r2SCAN meta-GGA run on diamond (C), substitutional fluorine (F_C), charge state q = 0, spin S = 1/2 finished: F displacement from the ideal lattice site = 0.41 Å